{"formula": "GaAlB₂P₄", "sg": "Amm2", "xc": "r²SCAN", "calculated min. direct gap [eV]": 1.002}